{"compound": "aluminum gallium oxide (Al₃GaO₄)", "space_group": "P1", "system": "+2.4% uniaxial strain along [001], other dimensions held", "method": "HSE06", "calculated bandgap [eV]": 3.34}